C12H12I3N2Sb [P-1] by r2SCAN+rVV10 → energy separation between the two highest valence bands 0.26 eV
SrSc2Se4 [P2/m] by r2SCAN+rVV10 → energy separation between the two highest valence bands 0.10 eV
potassium thallium chloride KTl₄Cl₅ [Immm] by r2SCAN+rVV10 → energy separation between the two highest valence bands 0.21 eV
sodium erbium yttrium telluride Na₂ErYTe₄ [P2/m] by r2SCAN+rVV10 → energy separation between the two highest valence bands 0.00 eV
rubidium cobalt rhodium selenide Rb₃CoRh₂Se₆ [C2/m] by r2SCAN meta-GGA → energy separation between the two highest valence bands 0.14 eV
Mg(ClO2)2·6H2O [P42/nmc] by r2SCAN+rVV10 → energy separation between the two highest valence bands 0.00 eV
thallium copper cadmium sulfide TlCuCdS₂ [P2/c] by r2SCAN+rVV10 → energy separation between the two highest valence bands 0.40 eV
LaAg₃P₂S₈ [C2/c] by r2SCAN meta-GGA → energy separation between the two highest valence bands 0.01 eV
C₁₃H₁₅FN₂O₃ [P1̄] by r2SCAN+rVV10 → energy separation between the two highest valence bands 0.11 eV
Rb₃BAsP [Cc] by r2SCAN+rVV10 → energy separation between the two highest valence bands 0.00 eV
Na₂TiSb₂S₆ [C2/m] by r2SCAN meta-GGA → energy separation between the two highest valence bands 1.56 eV
MgCdSi₂As₄ [I4̄] by r2SCAN meta-GGA → energy separation between the two highest valence bands 0.15 eV
SrGe₂F₆ [C2/m] by r2SCAN+rVV10 → energy separation between the two highest valence bands 0.87 eV
post-perovskite calcium metastannate by r2SCAN meta-GGA → energy separation between the two highest valence bands 0.00 eV
C₁₂H₂₂BN [P2₁] by r2SCAN+rVV10 → energy separation between the two highest valence bands 0.00 eV
cesium scandium zirconium sulfide Cs₃Sc₃ZrS₈ [R3̄m] by r2SCAN+rVV10 → energy separation between the two highest valence bands 0.00 eV
C4H10N4Si [P21] by r2SCAN+rVV10 → energy separation between the two highest valence bands 0.00 eV
Li₃Pr₂(BO₃)₃ [P2₁/c] by r2SCAN meta-GGA → energy separation between the two highest valence bands 0.00 eV
Rb₂SnI₂Br₂ [I4/mmm] by r2SCAN+rVV10 → energy separation between the two highest valence bands 1.81 eV
sodium mercury chloride Na₆HgCl₈ [Fm3̄m] by r2SCAN meta-GGA → energy separation between the two highest valence bands 0.00 eV
cesium rubidium thallium chloride CsRbTl₂Cl₄ [P2/m] by r2SCAN+rVV10 → energy separation between the two highest valence bands 0.35 eV
calcium monoaluminate [P2₁/m] by r2SCAN meta-GGA → energy separation between the two highest valence bands 0.33 eV
stannic sulfide [R3̄m] by r2SCAN+rVV10 → energy separation between the two highest valence bands 0.00 eV
barium hexaselenodiphosphate(IV) [R3̄] by r2SCAN+rVV10 → energy separation between the two highest valence bands 0.00 eV